First-principles data

Crystal; Space group; Case; Method; Remark; Result
AgMg5Ba6(100) surface; Cmmm, orthorhombic; film 9.0 angstroms in thickness; r²SCAN; -; "mean distance to the nearest neighbour 3.599 Å; distance between the film's outermost nuclei 6.264 Å; shortest distance between two atoms 3.322 Å"
Zn3Cd4Se2Te5; R3m, rhombohedral; neutral Cd monovacancy (next to 4 Te), 42-atom supercell, elemental reference states; PBEsol+D3(BJ); doubtful: it includes the strain energy of another functional's geometry; defect formation energy 1.97 eV
Co2CuAs2O8; P-1, triclinic; Sb on the As site, 1 in every 8 substituted; r²SCAN; doubtful; substitution energy 0.85 eV
Zr2S; P63/mmc, hexagonal; Mo on the Zr site, 1 in every 16 substituted; AM05; -; density of states within about 0.4 eV of the Fermi level 0.705 states/eV per atom
Zn4Sc5La(101) surface; P4/mmm, tetragonal; film 9.8 angstroms in thickness; LDA; doubtful: it includes the strain energy of another functional's geometry; surface energy 1.53 J/m²
V2MgCl6; C2/m, monoclinic; -; r²SCAN; not the ground state; largest spin moment on one atom 2.621 μB
Ga4Ir5Ru(110) surface; P4/mmm, tetragonal; film 8.0 angstroms in thickness; GGA-PBEsol; -; density of states within about 0.2 eV of the Fermi level 0.637 states/eV per atom
Ni2Co3Ir; P3m1, trigonal; -; r²SCAN; -; net moment 1.26 μB per atom